Al2InAs3 (Cmc2_1)
functional: PET-OMat-S (machine-learned potential)
enthalpy of mixing ΔH_mix from the P3m1 end members InAs and AlAs: 1.971 meV per atom